Simulation summary

We ran DFT (PBEsol) on Fe$_{3}$Pb (Fm$\bar{3}$m) (remark: without LO-TO splitting) and found that its maximum zone-center phonon frequency (no LO-TO splitting) is 225 cm⁻¹.
When KBi2 (Fd-3m) (+2.4% biaxial strain in the (001) plane) is calculated with PET-MAD-S 1.6 (machine-learned potential), the strain energy per atom is 5.447 meV/atom and the avg. in-plane stress (+ = tension) is 0.979 GPa.
We ran SevenNet-0 (machine-learned potential) on Cd3AsSb (Pm-3m) and found that its formation energy per atom is 0.22 eV per atom.
When Y$_{2}$CoAl$_{8}$ (P4/mmm) (at a pressure of 15 GPa) is calculated with WC, the N(E) within ~0.4 eV of E$_{F}$ is 0.289 states/eV per atom.